Calculated properties

At the DFT-PBE level, F substituting for O in cubic Ag2O (space group Pn-3m) (1 in 8) (remark: doubtful) shows a substitution energy of -0.49 eV.
According to r2SCAN+D3(BJ), the Br_{Cl} defect in cubic strontium dichloride (on 1 of 16 sublattice sites) (remark: doubtful: it includes the strain energy of another functional's geometry) has a substitution energy of 0.53 eV.